First-principles data

[DD-PBE0 on HSE06 geometries] wurtzite GaN (P63mc), Fe on Ga's site next to P on N's site, charge -1, spin 2, about Cs symmetry, nucleus: Ga with 4 N at 1.91 to 1.96 Å, 3.14 Å from the atom with the most spin, mean of 2 alike (remark: the isotropic part lacks core polarization): isotropic ⁶⁹Ga hyperfine coupling a = 14.9 MHz, axial ⁶⁹Ga hyperfine coupling b (A∥ = a + 2b) = 0.85 MHz
[HSE] beta-Ga2O3 (C2/m), Ti on Ga's site, charge 0, spin 1/2, on the Ga site with 6 O at a mean 2.00 Å, about Cs symmetry, nucleus: Ga with 4 O at 1.82 to 1.86 Å, 3.32 Å from the atom with the most spin, mean of 2 alike (remark: rough, as it's sensitive to the k-mesh; the isotropic part lacks core polarization): isotropic ⁶⁹Ga hyperfine coupling a = 42.7 MHz, axial ⁶⁹Ga hyperfine coupling b (A∥ = a + 2b) = 1.36 MHz